β-Ga2O3:La (C2/m) with [La] = 1.6×10²¹ cm⁻³ (4.17% of the Ga sites), neutral dopants periodically arranged on Cs sites with 6-fold oxygen coordination, undoped lattice constants from r2SCAN, SOC omitted
functional: LAK on r²SCAN geometries
remark: not checked against measurements
free carriers per dopant in the host bands: 0.00

V_O defect in amorphous InGaZnO4 with a low density of 4.75 g/cm³, 168-atom supercell, sample 4, EF at the CBM, referenced to ½O2
functional: r2SCAN
remark: a learned potential made the glass; not checked against measurements; corrected for the glass's own relaxation
E_f + Em (lowest formation energy, long-range migration barrier), q = +2: 3.87 eV